Computed values

With HSE12s+SOC, we obtain for orthorhombic BaAgZnAl2 intermetallic (space group Imm2) a calculated band gap of 0.00 eV.

Calculations on monoclinic Zn2GeSeS3 (space group Cm) with DFT-r2SCAN (remark: doubtful) yield a hole mass (harmonic mean over directions) of 0.641 m_e.

Calculations on monoclinic KAgO2 (potassium silver oxide) (space group C2/c) with MACE-MPA-0 (machine-learned potential) yield a volume of 20.9 Å³ per atom.

With PET-OMat-S (machine-learned potential), we obtain for Ba4SiGeS4Se4 (space group Pm) a shear modulus (Hill average) of 14.23 GPa, a Young's modulus (Hill average) of 36.25 GPa, a highest zone-centre vibration of the computed cell of 499.5 cm⁻¹, a Poisson's ratio (Hill average) of 0.274, a longitudinal speed of sound in a polycrystal of 3.262 km/s and a transverse speed of sound in a polycrystal of 1.821 km/s.

Calculations on cubic ScHfRh2 intermetallic (space group Fm-3m) with mBEEF yield a calculated band gap of 0.00 eV.

Calculations on trigonal CaAu2AgZn2 intermetallic (space group P-3m1) (-3% biaxial strain in the (0001) plane, other dimensions held) with MACE-MPA-0 (machine-learned potential) yield a lowest optical phonon at the zone centre (negative if imaginary) of 59.23 cm⁻¹.

Calculations on tetragonal YNbGe (yttrium niobium germanide) (space group P4/nmm) with vdW-DF3-opt2 (remark: doubtful: the average over energy may be far from the value at the Fermi level itself, and can even change the other way) yield a density of states within about 0.2 eV of the Fermi level of 1.070 states/eV per atom.

With TM, we obtain for monoclinic SnGa2Al2As2Se (space group C2) a volume of 24.5 Å³ per atom.

Calculations on orthorhombic Fe3Ru3Ti2HfGe3 (space group Imm2) with AM05 (remark: doubtful: it includes the strain energy of another functional's geometry) yield an energy of mixing from TiRuFeGe and HfRuFeGe in the F-43m structure of 6.423 meV/atom.

With HSEsol, we obtain for ZnHgTi2O6 (space group R3) a calculated band gap of 3.88 eV.

With DFT-r2SCAN, we obtain for Ba2Rh (space group P-3m1) a lowest optical phonon at the zone centre (negative if imaginary) of 37.61 cm⁻¹, a resistivity from phonons at 300 K (in the basal plane) of 52.68 μΩ cm, a resistivity from phonons at 300 K (along c) of 47.10 μΩ cm, an electron-phonon coupling constant λ of 0.359 and an electrons' mean free path at 300 K of 5.513 nm.

With DFT-PBEsol, we obtain for rhombohedral YPdGa2 intermetallic (space group R-3m) an elastic Debye temperature of 288.3 K.

Calculations on orthorhombic ordered InP0.25Sb0.75 (space group Amm2) with DFT-r2SCAN (remark: without LO-TO splitting) yield a top optical phonon of 278 cm⁻¹.

With AM05, we obtain for monoclinic In3HgCd2Sb3S3 (space group Cm) a volume of 30.6 Å³ per atom.

Calculations on monoclinic Au3Ag2 intermetallic (space group C2/m) (+1.2% biaxial strain in the (001) plane) with DFT-HSE06 yield a density of states within about 0.2 eV of the Fermi level of 0.217 states/eV per atom, an energy relative to the unstrained cell of 1.567 meV/atom and a mean in-plane stress, positive in tension of 1.276 GPa.

With DFT-r2SCAN, we obtain for K2TeBr4I2 (space group I4/m) (+3% biaxial strain in the (001) plane, other dimensions held) an energy relative to the unstrained cell of 3.924 meV/atom and a mean in-plane stress, positive in tension of 0.499 GPa.